Calculated properties

InB2N2P [P3m1]
functional: HSE06+D3(BJ)
remark: doubtful: it relaxed to a cell whose proportions differ from the given one's by over 8%
bulk modulus: 86 GPa